First-principles data

VZr2CN2 [Imm2] | TM | formation energy per atom: -1.29 eV atom⁻¹